DFT results

silicon (100) surface in the 2×1 reconstruction with one hydrogen atom bonded to each dimer atom, surface Si atom (bonded to 3 Si, and to In of the adsorbate; level with the adsorbate-free surface's top heavy atom) beside the adsorbed product of the step Si-H* + InMe3 → Si-InMe2* + CH4, coverage = 0.85/nm2 / r2SCAN ΔSCF on r2SCAN+rVV10 geometries (remark: its lab check passed, but had no case like this; the product may have lower forms) / Si 2p3/2 BE (vs. E_vac of the adsorbate-free surface, one-point calibration to experiment): 103.71 eV / binding energy offset of the silicon 2p3/2 photoemission peak from the substrate's own peak: -0.14 eV / initial-state contribution to the Si 2p3/2 core-level shift relative to the substrate peak: -0.16 eV / core-hole screening contribution to the Si 2p3/2 BE shift relative to the substrate signal: 0.02 eV